According to r²SCAN ΔSCF on r²SCAN+rVV10 geometries, a C atom (in C3H9NSi; bonded to 3 H and N; one of 2 alike) of the adsorbed product of the step O-SiMe2(NMe2)* + H → O-SiMe(NMe2)* + CH4 (earlier: SiMe2(NMe2)2 binds at O-H and loses NMe2 as HNMe2) on (101) face of alpha-cristobalite SiO₂ carrying 4.9 hydroxyls per square nanometre as single silanols (coverage 0.61 per nm²) (remark: not checked against measurements; the product may have lower forms) has a C 1s photoemission peak shift on the binding-energy scale, taking C coordinated to 3 H and one N in vapor-phase SiMe2(NMe2)2 as zero of 0.17 eV.
According to DFT-r2SCAN, Sr on Hf's site next to W on Hf's site in monoclinic HfO2 (P21/c) (in its lowest form at each charge) (remark: not checked against measurements) has a lowest eigenvalue of the elastic dipole tensor in charge state 0 (positive for lattice expansion) of 4.9 eV, an intermediate eigenvalue of the elastic dipole tensor in charge state 0 (positive for lattice expansion) of 12.4 eV and a largest principal value of the elastic dipole tensor in charge state 0 (positive for lattice expansion) of 15.1 eV.